First-principles data

| Compound | Case | Method | Remark | Result |
|---|---|---|---|---|
| the aqueous cleavage of the Si-H bond of Si(SiH3)3-H (a cluster model of silicon) by water | 1 further explicit water, in pure water, direct path with no adduct | LC-ωPBE-D3(BJ)/SMD//B3LYP-D4 | this method missed its lab check; the change with temperature is unreliable | decadic logarithm of the Eyring–Polanyi rate per bond in s⁻¹ at 80 °C in neat water -15.1; decadic logarithm of the Eyring–Polanyi rate per bond in s⁻¹ at 160 °C in neat water -11.3 |
| aqueous cleavage of the Si-C bond of Si(OH)2-CH2 in the ring Si(OH)2CH2(SiH2CH2) (a cluster model of SiC or SiCO) by F⁻ | plus 3 explicit H2O, etchant conc. 1 M, proceeding associatively | PBE0-D3(BJ)/SMD//B3LYP-D4 | this method missed its lab check; the change with temperature is unreliable | log10 of the per-bond transition state theory rate in s⁻¹ at 80 °C in 1 M etchant 0.2 |
| the aqueous cleavage of the Si-Si bond of SiH3-SiH3 (a cluster model of silicon) by OH⁻ | 2 further explicit waters, etchant at 1 mol/L, associative path | ωB97M-V/C-PCM//B3LYP-D4 | this method missed its lab check; the change with temperature is unreliable | log10 of the per-bond transition state theory rate in s⁻¹ at 80 °C in 1 M etchant 6.7 |
| the aqueous cleavage of the Si-N bond of Si(CH3)3-NHSiH3 (a cluster model of SiCN) by HF2⁻ with NH4⁺ | 3 further explicit waters, etchant at 1 mol/L, its parts already together, direct path with no adduct | LC-ωPBE-D3(BJ)/SMD//B3LYP-D4 | this method missed its lab check; the change with temperature is unreliable; ωB97M-V's Si-N barriers are far below those from measured etch rates | log10 of the Eyring rate constant per bond (s⁻¹) at 80 °C and 1 M preassociated etchant 2.6 |
| W-O bond breaking by F⁻(aq) in WO3 modeled as a WO2(OH)-OWO2OH cluster | no extra explicit H2O, [etchant] = 1 M, pathway where the new group coordinates to the metal first | ωB97M-V/C-PCM//B3LYP-D4 | this method missed its lab check; the change with temperature is unreliable; the metal has fewer neighbors than in many solids, so may react far more easily than its film; the metal may hold too few waters; with so few waters the barrier may be far off; ωB97M-V's barriers on metals are below measured ones; forms with a further bridge, which can be much lower, were left out | log10 of the per-bond transition state theory rate in s⁻¹ at 80 °C in 1 M etchant 8.2 |
| the aqueous cleavage of the B-O bond of B(OH)2-OSi(OH)3 (a cluster model of borosilicate glass) by water | no further explicit waters, etchant at 1 mol/L, direct path with no adduct | r²SCAN-D4/SMD//B3LYP-D4 | this method missed its lab check; the change with temperature is unreliable | decadic logarithm of the Eyring–Polanyi rate per bond in s⁻¹ at 80 °C in neat water -7.8; decadic logarithm of the Eyring–Polanyi rate per bond in s⁻¹ at 160 °C in neat water -4.9 |
| Si–C scission (cluster: Si(OH)3-CH3, model for: low-k OSG, etchant: aq. HF2⁻) | no extra explicit H2O, [etchant] = 1 M, associative mechanism | r²SCAN-D4/SMD//B3LYP-D4 | this method missed its lab check; the change with temperature is unreliable; B3LYP-D4 and ωB97M-V disagree, so the saddle may be misplaced; with so few waters the barrier may be far off | log10 of the per-bond transition state theory rate in s⁻¹ at 80 °C in 1 M etchant -7.3 |
| Si–Si bond breaking by F⁻ attack on SiH2F-SiH3 in water (cluster model for Si) | plus 3 explicit H2O, etchant conc. 1 M, proceeding associatively | PBE0-D3(BJ)/SMD//B3LYP-D4 | this method missed its lab check; the change with temperature is unreliable; rough, as its top isn't a saddle | log10 of the per-bond transition state theory rate in s⁻¹ at 80 °C in 1 M etchant 1.6 |
| aqueous cleavage of the Ge-H bond of Ge(GeH3)3-H (a cluster model of germanium) by F⁻ with NH4⁺ | with 3 extra waters treated explicitly, 1 mol L⁻¹ preassembled etchant, direct pathway involving no adduct | PBE0-D3(BJ)/SMD//B3LYP-D4 | this method missed its lab check; the change with temperature is unreliable; ωB97M-V's barriers for Ge and SiGe are far above those from measured etch rates | log10 of the Eyring rate constant per bond (s⁻¹) at 80 °C and 1 M preassociated etchant -9.9 |
| aqueous cleavage of the Sn-O bond of Sn(CH3)(OH)2-OSn(OH)2CH3 (a cluster model of a tin-oxo resist) by acetic acid | 1 M etchant, 3 more waters treated explicitly, bond from the metal to the incoming group forms first | ωB97M-V/C-PCM//B3LYP-D4 | this method missed its lab check; the change with temperature is unreliable; rough, as its top isn't a saddle; the metal has fewer neighbors than in many solids, so may react far more easily than its film; the metal may hold too few waters; ωB97M-V's barriers on metals are below measured ones; forms with a further bridge, which can be much lower, were left out | log10 of the per-bond transition state theory rate in s⁻¹ at 80 °C in 1 M etchant 7.0 |
| aqueous cleavage of the Si-H bond of Si(OH)-H on an edge of a ten-atom cage cut from silicon and capped with H, as on a (100) face (a cluster model of silicon) by water (helped by NH3) | plus 3 explicit H2O, etchant conc. 1 M, proceeding associatively | LC-ωPBE-D3(BJ)/SMD//B3LYP-D4 | this method missed its lab check; the change with temperature is unreliable; rough, as its top isn't a saddle | log10 of the per-bond transition state theory rate in s⁻¹ at 80 °C in 1 M etchant -0.1 |
| Si–Si bond of the Si cluster SiF3–SiH3 oxidized by aqueous CH3C(O)OOH in the presence of HF | 3 more explicit waters, c(etchant) = 1 mol/L, etchant preassembled, oxidation in multiple steps | LC-ωPBE-D3(BJ)/SMD//B3LYP-D4 | this method missed its lab check; the change with temperature is unreliable | log10 of the Eyring rate constant per bond (s⁻¹) at 80 °C and 1 M preassociated etchant 1.5 |